DFT results

Q: What does rVV10 give for an ultrathin sheet of HoSI [No. 59] (1 layer)?
A: The ionization potential (IP) is 6.44 eV.

Q: What does DFT-r2SCAN give for the (100) surface of Li3NbO4 [I4/mmm] (10.2 Å film)?
A: The ionization potential (IP) is 6.39 eV.

Q: What does HISS give for the (110) surface of MgZnS2 [I-42d] (3.9 Å film)?
A: The ionization potential (IP) is 7.43 eV.

Q: What does HLE17 give for a (010)-oriented surface of In$_{2}$PAs [No. 26] (21.9 Å film)?
A: The ionization potential (IP) is 6.09 eV.

Task: estimate the DFT (LDA) result for a (100)-oriented surface of MgSnN$_{2}$ [No. 33] (14.8 Å film).
Answer: ionization potential (IP) 4.74 eV

Q: What does DFT-HSE06 give for the (10-10) surface of Pb3Se2Te [P-3m1] (11.4 Å film)?
A: The ionization potential (IP) is 5.17 eV.

Task: estimate the BEEF-vdW result for a (11$\bar{2}$0)-oriented surface of SrCaSi$_{4}$ [No. 164] (3.9 Å film).
Answer: ionization potential (IP) 4.04 eV

Q: What does TASK give for a (110)-oriented surface of BeCdO$_{2}$ [No. 122] (9.8 Å film)?
A: The ionization potential (IP) is 5.75 eV.

Task: estimate the HSEsol result for the (101) surface of CaCl2 [P42/mnm] (6.9 Å film).
Answer: ionization potential (IP) 8.29 eV

Task: estimate the DFT-HSE06 result for the (001) surface of YVO3 [Pnma] (7.8 Å film).
Answer: ionization potential (IP) 4.45 eV

Task: estimate the DFT-PBEsol result for the (100) surface of In2Ga2BAs5 [I-4m2] (7.9 Å film).
Answer: ionization potential (IP) 4.50 eV

Task: estimate the DFT (LDA) result for a (010)-oriented surface of MgCdS$_{2}$ [No. 8] (8.1 Å film).
Answer: ionization potential (IP) 6.24 eV